Calculated properties

compound & theory & bulk modulus K [GPa] & observed \\
\hline
beta-cristobalite aluminum phosphate & DFT-PBEsol & 124 & AlPO4 (phase not stated): bulk modulus = 36 GPa \\